SrFe2PAs [I4mm]
functional: DFT (PBEsol)
ΔEf: -0.76 eV atom⁻¹

silver cadmium vanadium telluride (Ag2CdVTe4) [I-42m]
functional: r2SCAN meta-GGA
ΔEf: -0.26 eV atom⁻¹

Rb2TiF4Cl2 [C2/m]
functional: r2SCAN meta-GGA
ΔEf: -3.04 eV atom⁻¹

Ba2CuO3 [Immm]
functional: MACE-MPA-0 (machine-learned potential)
ΔEf: -2.07 eV atom⁻¹

Na2NiPd2Se4 [Fmmm]
functional: WC
remark: doubtful: it includes the strain energy of another functional's geometry
ΔEf: -0.54 eV atom⁻¹

Cu3PSe4 (copper selenophosphate) [P-43m]
functional: rSCAN
ΔEf: -0.17 eV atom⁻¹

Ta3W2Ru intermetallic [P4/mmm]
functional: HSE06 hybrid DFT
ΔEf: -0.31 eV atom⁻¹

CaRhGeSi2 [I4mm]
functional: SCAN+rVV10
ΔEf: -0.67 eV atom⁻¹

CaCuGaAl2 intermetallic [I4mm]
functional: MS2
ΔEf: -0.37 eV atom⁻¹

ScAl4N5 [I-4m2]
functional: rVV10
ΔEf: -1.49 eV atom⁻¹

HfTiAu2 intermetallic [P4mm]
functional: HSE06 hybrid DFT
remark: doubtful: it includes the strain energy of another functional's geometry
ΔEf: -0.49 eV atom⁻¹

magnesium zinc oxide (Mg3ZnO4) [Cmmm]
functional: AM05
ΔEf: -2.43 eV atom⁻¹

TlCdInI3Br3 [P1]
functional: r2SCAN meta-GGA
ΔEf: -0.99 eV atom⁻¹

Al4Si [I4/m]
functional: BLYP
ΔEf: 0.16 eV atom⁻¹

BiAlO3 [R-3]
functional: DFT (PBEsol)
ΔEf: -2.16 eV atom⁻¹

Nb3Au intermetallic [Cmmm]
functional: PET-MAD-S 1.6 (machine-learned potential)
ΔEf: -0.07 eV atom⁻¹

K2CdGeTe4 [I-4]
functional: DFT (PBEsol)
ΔEf: -0.52 eV atom⁻¹

K3Ag3BiP [R3m]
functional: DFT (PBEsol)
ΔEf: -0.26 eV atom⁻¹

NaGaGeO4 [I-4]
functional: RPA@r2SCAN
ΔEf: -2.04 eV atom⁻¹

MgTiIrIn intermetallic [F-43m]
functional: SCAN+rVV10
ΔEf: -0.57 eV atom⁻¹

Ti2PtS2Se4 [P3m1]
functional: rVV10
ΔEf: -0.91 eV atom⁻¹

In3AlP2N2 [Cmm2]
functional: r2SCAN meta-GGA
ΔEf: -0.27 eV atom⁻¹

cobalt indium germanide (Co2In2Ge) [P-3m1]
functional: optB88-vdW
ΔEf: -0.02 eV atom⁻¹

barium tin telluride (BaSnTe2) [R-3m]
functional: PET-OMat-S (machine-learned potential)
ΔEf: -0.99 eV atom⁻¹

Zn6S3Se2Te [P-4m2]
functional: DFT-LDA
ΔEf: -0.74 eV atom⁻¹

indium gallium aluminum antimonide (InGa3Al2Sb6) [Pmm2]
functional: r2SCAN meta-GGA
ΔEf: -0.23 eV atom⁻¹

strontium indium phosphide (SrIn2P2) [R-3m]
functional: PET-OMat-S (machine-learned potential)
ΔEf: -0.62 eV atom⁻¹

magnesium cadmium oxide (Mg3CdO4) [C2/m]
functional: DFT-LDA
remark: doubtful: it includes the strain energy of another functional's geometry
ΔEf: -2.60 eV atom⁻¹

Sr2Ag2SeTeF2 [P4mm]
functional: AM05
ΔEf: -2.09 eV atom⁻¹

Zr3ScIn2Al2 intermetallic [I4mm]
functional: MS-B86bl
ΔEf: -0.44 eV atom⁻¹

Cu3Sn intermetallic [Pm-3m]
functional: r2SCAN meta-GGA
ΔEf: 0.07 eV atom⁻¹
experiment: Cu3Sn (phase not stated): formation enthalpy = -8 kcal/mol, or -0.087 eV/atom (298 K)

SnZr2Se3Te3 [Cm]
functional: BEEF-vdW
ΔEf: -0.76 eV atom⁻¹